Calculations on a 2-atom Mo cluster on α-cristobalite SiO2(101) with 2.4 OSiMe3 and 2.4 OH per nm² (lowest form found, unreacted with the surface) with HSE06+D3(BJ)//r2SCAN+rVV10 (remark: the same calculation in r2SCAN+rVV10 missed its lab check; an atom lies within the surface; may include a change of the surface itself; rests on an intact structure that is metastable against reacting with the surface) yield a −E<sub>form</sub> per atom of the adsorbed cluster, relative to isolated adatoms (positive = stable) of 1.13 eV and a ΔE for detaching one adatom to infinite separation on the surface of 2.27 eV.
Calculations on disorder due to antisite defects in CaAl<sub>2</sub> [#227] (long-range order parameter S = 0.01, with 1 fully ordered and 0 fully disordered) with PBEsol (remark: the lattice partly rebuilt itself on relaxing; a cell changed shape, which a film might not allow) yield a shortest Ca–Ca distance of 3.13 Å, a d<sub>min</sub>(Ca–Al) of 2.86 Å and a shortest Al–Al distance of 2.53 Å.
With ωB97X-D3(BJ), we obtain for the gas-phase abstraction Al(N(CH3)2)3 + OH → Al(CH3NCH2)(N(CH3)2)2 + H2O a C–H bond distance (reacting bond, first reactant) of 1.11 Å, a first-reactant Mayer bond order for the C–H bond that undergoes reaction of 0.95, a Hirshfeld atomic charge on aluminum in reactant 1 of 0.58 e and a Hirshfeld charge q(C) at the first reactant's reaction site of -0.07 e.
With r2SCAN, we obtain for Se<sub>O</sub> in indium gallium zinc oxide (InGaZnO<sub>4</sub>) [#10] (ordered cation arrangement, at the O site with 1 Ga and 3 In nearest neighbours, mean distance 2.15 Å, net magnetization 1 μB in charge state +1 and 0 μB in charge state 0, metastable structure in charge state +1) (remark: one charge is never the lowest (negative U); this method missed its lab check) a transition level ε(+1/0) measured from the VBM of 0.08 eV and a transition level ε(+1/0) measured down from the CBM of 1.71 eV.
Calculations on the nitrogen monovacancy (V_N) in β-trisilicon tetranitride [#176] (1 × 10²⁰ cm⁻³ defects of charge +1 on N sites (Wyckoff 2c, threefold axis), at 300 K within the relaxation time approximation, without scattering by free carriers) with PBEsol (partly with r2SCAN force constants) + T-matrix and Boltzmann transport (remark: the same calculation in r2SCAN missed its lab check on dopants that give free carriers; the defect's scattering is probably a little low; this method makes the pure crystal's conductivity far too high; a lower structure may have been missed; this charge state may not be the stable one) yield a phonon frequency f_50 at 50% of the accumulated κ<sub>ph</sub> of 3.4 THz and a phonon MFP Λ at κ<sub>cum</sub>/κ<sub>L</sub> = 50% of 240 nm.
With r2SCAN+rVV10, we obtain for adsorbed HNO<sub>3</sub> on bare Cu(111) (molecular adsorption, coverage 1.14 nm⁻²) (remark: at best metastable, as a reacted form is lower in r2SCAN+rVV10) a minimum O-Cu distance between adsorbate O and surface Cu of 1.95 Å, a minimum N-Cu distance between adsorbate N and surface Cu of 1.96 Å, a largest Δd(N-O) on adsorption of 0.340 Å and a largest Δd(O-H) on adsorption of 0.005 Å.
With one-shot HSE06 on r2SCAN+rVV10 orbitals and geometries, we obtain for an unsupported (101) nanosheet comprising 5 cationic layers of t-Hf<sub>0.5</sub>Zr<sub>0.5</sub>O<sub>2</sub> (P42/nmc) (4 H<sub>2</sub>O adsorbed on each side of the slab per 45 Å² cell, Hf and Zr on alternating planes, indexed to a 3.6 × 3.6 × 5.2 Å bulk cell) (remark: the same calculation in r2SCAN+rVV10 missed its lab check; it may have no barrier to the lower form; only metastable) a surface formation energy (mean of both faces, relative to the crystal and free H2O at 0 K) of -0.18 J/m² and an integral adsorption energy per H<sub>2</sub>O, starting from the uncovered film (negative for exothermic uptake) of -0.955 eV.
With rev-vdW-DF2//r2SCAN+rVV10, we obtain for adsorbed CF<sub>2</sub> on fluorinated monoclinic-phase HfO<sub>2</sub>(001) with a bridging F density of 7.6 nm⁻² (molecular adsorption, coverage 0.95 nm⁻²) (remark: not checked against measurements; one of several forms of this termination; the surface is metastable, as it has a lower form; at best metastable, as a reacted form is lower in r2SCAN+rVV10) a binding energy to the surface (negative if bound) of -1.06 eV.
Calculations on adsorbed TiBr<sub>4</sub> on bare Rh(111) (molecular adsorption, coverage 1.01 nm⁻²) with r2SCAN+rVV10 (remark: partly dissociated, with a bond stretched by over 18%) yield a minimum Ti-Rh distance between adsorbate Ti and surface Rh of 2.18 Å, a minimum Br-Rh distance between adsorbate Br and surface Rh of 2.54 Å and a largest Δd(Br-Ti) on adsorption of 0.535 Å.
Calculations on gaseous NsBu2 (name: di-sec-butylaminyl radical) with CCSD(T)//ωB97X-D3(BJ) (remark: not checked against measurements; spin-contaminated) yield a vertical ionization energy of 8.69 eV.
With r2SCAN+rVV10, we obtain for the reaction Sr-O + H2O → Sr-OH + H-O of one molecule with one Sr-O bond in a-SrTiO<sub>3</sub> (lowest value found among bonds of this type) (remark: this method missed its lab check on reaction energies; a learned potential made the glass; the search is unsure in glasses with a metal; the attacked bond doesn't fully break) a product-state energy with the free molecule plus empty glass as the zero of energy (negative = more stable) of -1.18 eV.
Calculations on the reaction Si(nPr)(OMe)3 → C6H15O3Si* + H* (by C-H scission; Si(nPr)(OMe)3 = trimethoxy(propyl)silane) on Ru(0001) (clean surface) (cell footprint 1.01 nm²) with r2SCAN+rVV10 yield a net Bader charge of the reacting Ru atom at the TS of 0.04 e, a net Bader charge of the reacting C atom at the TS of -0.97 e and a net Bader charge of the reacting H atom at the TS of -0.04 e.
With HSE06-D3(BJ)//r2SCAN+rVV10 with a ωB97M-V cluster correction, we obtain for the reaction PH3(g) → PH2* + H* (dissociative adsorption) at the two atoms of one dimer (bare Si and bare Si) on otherwise Cl-saturated Si(001)(2×1) (cell cross-section 2.36 nm² parallel to the surface) (remark: not checked against measurements) a pre-reaction adsorption energy, negative when bound of -1.50 eV and a reaction energy with the separated reactants as the zero of energy, to the product of -2.60 eV.
With HSE06 (relaxed in HSE06), we obtain for the F dopant at the O site of amorphous Ga-Zn-O with cation ratio Ga:Zn = 2:1 (in place of an O atom that had three Ga nearest neighbors at 1.87, 1.90 and 1.94 Å) (remark: a learned potential made the glass; not checked against measurements; one site in one model) an O vacancy filling energy relative to ½F<sub>2</sub> (q = 0 empty, q = +1 filled, E<sub>F</sub> at the CBM, negative if exothermic) of -3.40 eV and an O vacancy filling energy relative to ½F<sub>2</sub> (q = +2 empty, q = +1 filled, E<sub>F</sub> at the CBM, negative if exothermic) of -4.76 eV.
Calculations on the adsorbate reaction BCl* + H* ⟶ HCl* + B* on the (110) surface of molybdenum with RPBE//rev-vdW-DF2 (remark: probably too high; only an estimate, as no saddle converged; the top lies below the separated reactants or products) yield a transition-state energy relative to the separately adsorbed reactants of 1.72 eV.
With HSE06 ΔSCF on r2SCAN geometries, we obtain for an In atom (with a share of the trapped electrons; neighbours O at 2.14, 2.26, 2.36 and 2.56 Å; nearest metal Ga at 2.58 Å; 4.13 Å from the defect) at interstitial H (charge -1; as a hydroxyl; nearest metals Ga at 2.6 Å, Ga at 2.6 Å, Ga at 2.7 Å, Ga at 2.8 Å and Ga at 2.8 Å) in amorphous indium gallium oxide with an atomic In:Ga ratio of 1:5 (remark: not checked against measurements; a learned potential made the glass; metals trap two of the electrons, and in HSE06 such forms are almost never as stable as charge +1; includes a lasting rearrangement of the glass; without the cell's charged background, about 0.2 eV higher per unit of positive charge) a ΔBE(In 3d) relative to the In mean in the defect-free film of -0.23 eV.